Calculated properties

r2SCAN predicts that a (110)-oriented surface of B19 IrW (10.5 Å slab) has a mean distance to the nearest neighbour of 2.621 Å, a distance between the film's outermost nuclei of 9.151 Å and a shortest distance between two atoms of 2.543 Å.

r²SCAN+SOC gives VNi in Pnma a density of states within about 0.4 eV of the Fermi level of 0.966 states/eV per atom.

HSE06 predicts that a (11$\bar{2}$0)-oriented surface of PPdSr in #194 (6.1 Å slab) has a calculated band gap of 0.00 eV.

SOGGA predicts that MgMnVP2O8F2 in P-1 has a largest spin moment on one atom of 4.018 μB.

vdW-DF3-opt2 gives a (100)-oriented surface of LaRh$_9$Sc$_2$ in #12 (4.2 Å slab) a density of states within about 0.2 eV of the Fermi level of 1.407 states/eV per atom.

PBEsol+SOC predicts that a (001) film of HfMo$_2$Nb$_6$ (≈9-Å-thick layer with the outermost Nb substituted by Ta, indices in the ordered crystal's lattice basis) has a density of states within about 0.2 eV of the Fermi level of 1.013 states/eV per atom.

mBEEF gives a (010)-oriented surface of CoPTe in #14 (11.5 Å slab) (remark: doubtful: the gap is so narrow that the bands may be crossed or inverted) a calculated smallest direct gap of 0.287 eV.

BEEF-vdW gives a (010)-oriented surface of Ag$_3$Al$_5$ in #8 (7.3 Å slab) (remark: doubtful: it includes the strain energy of another functional's geometry) a surface energy of 0.96 J/m2.

HISS gives a (0001)-oriented surface of Ag$_3$Te in #194 (4.7 Å slab) an ionization energy of 4.30 eV.

PBEsol gives As$_8$HgMg$_2$Si$_4$Zn in #6 a calculated band gap of 0.00 eV.

r2SCAN gives Mo2CoAl9 in P1 a lattice constant a of 4.841 Å, a lattice constant b of 4.841 Å and a lattice constant c of 9.078 Å.

rVV10 predicts that a (100)-oriented surface of Si in #12 (slab thickness 12.0 Å, H-passivated) has an electron affinity of 3.74 eV.

PET-OMat-S+D3(BJ) (machine-learned potential) gives Al$_5$GaSe$_6$ in #8 a shear modulus (Hill average) of 16.75 GPa, a Young's modulus (Hill average) of 41.98 GPa, a highest zone-centre vibration of the computed cell of 445.1 cm⁻¹, an energy of mixing from GaSe and AlSe in the R-3m structure of -4.972 meV/atom and a Poisson's ratio (Hill average) of 0.253.

rev-vdW-DF2 predicts that S$_4$SnW in #12 has a formation energy of -0.43 eV/atom.

SevenNet-l3i5 (machine-learned potential) gives a (110)-oriented surface of CaLaS$_2$ in #123 (17.2 Å slab) a surface energy of 0.42 J/m2.

r2SCAN gives a (001) film of AlIrMo (~11 Å slab cut parallel to {10-10} of the hexagonal parent structure, with Ge occupying the outermost Al sites) a density of states within about 0.2 eV of the Fermi level of 0.464 states/eV per atom.

PBEsol predicts that Au$_2$SrZn$_2$ in #129 (remark: doubtful: the k-mesh, or the interpolation on it, may be too coarse) has a density of states within about 0.2 eV of the Fermi level of 0.447 states/eV per atom.

SevenNet-0 (machine-learned potential) predicts that Fe$_7$V$_6$ in #166 (remark: without LO-TO splitting) has a highest zone-center phonon frequency of 342 cm-1.

r2SCAN gives Pt substituting for Pd (site 2 of 3) in La2Pd4AuSb3 in C222 (1 in 12) (remark: doubtful: it includes the strain energy of another functional's geometry) a substitution energy of 0.01 eV.

LDA gives a (100)-oriented surface of CuRhTi$_6$ in #139 (8.5 Å slab) a work function of 3.65 eV.

MACE-MPA-0 (machine-learned potential) gives Lu$_3$S$_2$Se$_2$ in #2 a volume of 24.1 Å³/atom.

HISS gives Co$_5$Mn$_6$Pt in #71 a density of states within about 0.4 eV of the Fermi level of 0.442 states/eV per atom, a spin polarisation near the Fermi level of -56.44 % and a largest spin moment on one atom of 3.918 μB.

rMS-RPBEl predicts that a (110) film of PtScSn (about 9 Å thick, with nickel in place of the outermost platinum) has a density of states within about 0.2 eV of the Fermi level of 0.554 states/eV per atom.

HSE06 predicts that a (11$\bar{2}$0)-oriented surface of CaCu$_2$S$_2$ in #164 (3.8 Å slab) has a mean distance to the nearest neighbour of 2.345 Å, a distance between the film's outermost nuclei of 2.107 Å and a shortest distance between two atoms of 2.250 Å.

PBEsol predicts that Ir3PtCu4 in C2/m has a bulk modulus of 256 GPa.

HSE06 predicts that a (001)-oriented surface of CaMg$_4$Pd$_2$ in #136 (11.0 Å slab) (remark: doubtful: it includes the strain energy of another functional's geometry) has a surface energy of 0.91 J/m2.

r2SCAN predicts that a (001)-oriented surface of Co$_8$Ir in #139 (3.5 Å slab) has a surface energy of 2.41 J/m2.

PET-MAD-S 1.6 (machine-learned potential) predicts that Au$_2$Pt$_7$ in #162 has a formation energy of 0.04 eV/atom.

PET-MAD-S 1.6 (machine-learned potential) predicts that W substituting for Hf (14-fold site) in Hf2NiCu3Al2 in P3m1 (1 in 8) has a substitution energy of 2.36 eV.

HSE06 gives a (110) film of IrRh$_4$ (~8 Å thick ({210} of the parent cubic lattice)) a work function of 4.66 eV.

r2SCAN gives As$_2$In$_5$PSb$_2$ in #119 a formation energy of -0.30 eV/atom.

r2SCAN gives Al substituting for Ga (next to 4 Au and 8 Rh) in MnRh4AuGa2 in P4/mmm (1 in 8) (remark: doubtful: it includes the strain energy of another functional's geometry) a substitution energy of -0.67 eV.